{"formula": "Sc2CoIn", "sg": "P4/mmm, No. 123", "case": "element: Co, hole: whole", "xc": "r2SCAN, with a whole hole", "remark": "may be 1 to 2 eV off in a magnet with no gap", "first inflection of the Co K edge with a whole hole [eV]": 7716.7, "first peak of the Co K edge with a whole hole [eV]": 7718.2, "tallest peak of the Co K edge with a whole hole [eV]": 7728.5}